DFT results

Ca₄MgSe₅ [I4/m] was studied in r2SCAN+rVV10, where its V/N equals 24.7 Å³/atom.